When a neutral Al-on-Ga antisite (Al_Ga) (next to 4 N) in Ga₂Al₂N₃P [Pmm2] (supercell of 32 atoms) is calculated with DFT-LDA, the mean outward shift of the defect site's first shell of neighbours is -0.048 Å and the largest shift of a host atom is 0.049 Å.
When a neutral W-on-Ti antisite (W_Ti) in TiWCu intermetallic [P3m1] (supercell of 27 atoms) is calculated with GGA-PBE, the mean outward shift of the defect site's first shell of neighbours is -0.005 Å and the largest shift of a host atom is 0.047 Å.
We ran GGA-PBEsol on a neutral Br-on-Cl antisite (Br_Cl) in Sr₂H₂ClBr [P4mm] (supercell of 24 atoms) and found that its mean outward shift of the defect site's first shell of neighbours is 0.013 Å and its largest shift of a host atom is 0.037 Å.
When a neutral vacancy on the Ta sublattice (V_Ta) in ordered Ta₀.₅Nb₀.₅N [P3̄m1] (biaxial ε∥ = +1.2% on (0001), 32 atoms/cell) is calculated with GGA-PBE, the mean outward shift of the defect site's first shell of neighbours is 0.053 Å and the largest shift of a host atom is 0.081 Å.
When a neutral vacancy on the S sublattice (V_S) in CdPbSSe [R3m] (supercell of 28 atoms) is calculated with GGA-PBEsol, the mean outward shift of the defect site's first shell of neighbours is -0.053 Å and the largest shift of a host atom is 0.305 Å.
When a neutral vacancy on the Al sublattice (V_Al) (next to 3 As and 1 P) in ordered Ga₀.₅Al₀.₅P₀.₇₅As₀.₂₅ [R3m] (supercell of 32 atoms) is calculated with GGA-PBEsol, the mean outward shift of the defect site's first shell of neighbours is -0.218 Å and the largest shift of a host atom is 0.253 Å.
We ran GGA-PBE on a neutral Al-on-Ca antisite (Al_Ca) in ordered Ba₀.₅Ca₀.₅Al₂ [Pmmm] (supercell of 24 atoms) and found that its mean outward shift of the defect site's first shell of neighbours is 0.242 Å and its largest shift of a host atom is 0.866 Å.
When a neutral vacancy on the S sublattice (V_S) (site 3 of 3) in ordered CdS₀.₈₇₅Se₀.₁₂₅ [Cmmm] (supercell of 32 atoms) is calculated with r²SCAN, the mean outward shift of the defect site's first shell of neighbours is -0.082 Å and the largest shift of a host atom is 0.654 Å.
When a neutral In-on-Ga antisite in CuAu-I ordered InGaAs2 [P-4m2] (32-atom cell) is calculated with r²SCAN, the mean outward shift of the defect site's first shell of neighbours is 0.142 Å and the largest shift of a host atom is 0.142 Å.
When a neutral vacancy on the O sublattice (V_O) in H₂NiO₂ [P3̄m1] (biaxial ε∥ = +0.75% on (0001), 45 atoms/cell) is calculated with rev-vdW-DF2, the mean outward shift of the defect site's first shell of neighbours is -1.051 Å and the largest shift of a host atom is 1.051 Å.
When a neutral vacancy on the Si sublattice (V_Si) (site 3 of 3) in ordered Ge₁.₅Si₁.₅N₄ [Pm] (supercell of 28 atoms) is calculated with GGA-PBEsol (remark: doubtful: the cell, or its vacuum, may be too small for this result), the mean outward shift of the defect site's first shell of neighbours is 0.443 Å and the largest shift of a host atom is 0.866 Å.
We ran GGA-PBEsol on a neutral vacancy on the Sc sublattice (V_Sc) (site 1 of 2) in ordered Sc₀.₇₅Al₀.₂₅N [C2/m] (supercell of 32 atoms) and found that its mean outward shift of the defect site's first shell of neighbours is 0.136 Å and its largest shift of a host atom is 0.195 Å.
When a neutral Ga-on-In antisite (site 2 of 3) in InGaSb2 [P3m1] (36-atom cell) is calculated with DFT-LDA, the mean outward shift of the defect site's first shell of neighbours is -0.129 Å and the largest shift of a host atom is 0.142 Å.
When a neutral S-on-Se antisite (S_Se) in TaWS₃Se [P3m1] (supercell of 24 atoms) is calculated with PBE+D3(BJ), the mean outward shift of the defect site's first shell of neighbours is -0.023 Å and the largest shift of a host atom is 0.023 Å.
We ran r²SCAN on a neutral vacancy on the C sublattice (V_C) (next to 3 Mo and 3 W) in titanium tungsten molybdenum carbide (TiWMoC₂) [R3m] (supercell of 35 atoms) and found that its mean outward shift of the defect site's first shell of neighbours is -0.056 Å and its largest shift of a host atom is 0.089 Å.
We ran GGA-PBE on a neutral Li-on-Cu antisite (Li_Cu) in lithium copper oxide (Li₂CuO₂) [Immm] (supercell of 25 atoms) and found that its mean outward shift of the defect site's first shell of neighbours is 0.043 Å and its largest shift of a host atom is 0.084 Å.
We ran PBE+D3(BJ) on a neutral Bi-on-Sb antisite (Bi_Sb) (site 2 of 3) in BiSb₃Se₃Te₃ [Cm] (supercell of 30 atoms) and found that its mean outward shift of the defect site's first shell of neighbours is 0.054 Å and its largest shift of a host atom is 0.095 Å.
We ran GGA-PBEsol on a neutral vacancy on the S sublattice (V_S) in galena (PbS) [Fm3̄m] (supercell of 32 atoms) and found that its mean outward shift of the defect site's first shell of neighbours is -0.065 Å and its largest shift of a host atom is 0.065 Å.
When a neutral Pb-on-Ba antisite (Pb_Ba) in barium lead titanium oxide (Ba₂PbTiO₆) [Fm3̄m] (supercell of 30 atoms) is calculated with GGA-PBE, the mean outward shift of the defect site's first shell of neighbours is 0.012 Å and the largest shift of a host atom is 0.204 Å.
When a neutral vacancy on the Ge sublattice (V_Ge) in ordered CdSi₀.₅Ge₀.₅As₂ [I4̄] (supercell of 32 atoms) is calculated with r²SCAN, the mean outward shift of the defect site's first shell of neighbours is -0.574 Å and the largest shift of a host atom is 0.658 Å.
We ran GGA-PBEsol on a neutral O vacancy (next to 2 Ge and 1 Si) in GeSiO4 [P21/c] (36-atom cell) and found that its mean outward shift of the defect site's first shell of neighbours is -0.017 Å and its largest shift of a host atom is 0.368 Å.
When a neutral vacancy on the Si sublattice (V_Si) (site 2 of 3) in Sn₂CSi₅ [Cmm2] (supercell of 32 atoms) is calculated with GGA-PBEsol, the mean outward shift of the defect site's first shell of neighbours is -0.382 Å and the largest shift of a host atom is 0.610 Å.
We ran GGA-PBEsol on a neutral Se-on-S antisite (Se_S) in ordered PbS₀.₅Se₀.₅ [R3̄m] (supercell of 28 atoms) and found that its mean outward shift of the defect site's first shell of neighbours is 0.058 Å and its largest shift of a host atom is 0.061 Å.
We ran GGA-PBEsol on a neutral vacancy on the N sublattice (V_N) in scandium nitride (ScN) [I4/mmm] (biaxial ε∥ = +1.6% on (001), 32 atoms/cell) and found that its mean outward shift of the defect site's first shell of neighbours is 0.081 Å and its largest shift of a host atom is 0.088 Å.